Computed values

compound	case	method	remark	VBM relative to the vacuum level above [eV]	E_CBM w.r.t. the vacuum above the top surface [eV]
monolayer WS2 on a polar monolayer of CuBiP2S6	2×2 on 1×1 cells, the polar layer strained to fit, the polar layer's dipole away from WS2, which lies on its side without the Cu	rev-vdW-DF2	not checked against measurements	-5.930	-4.446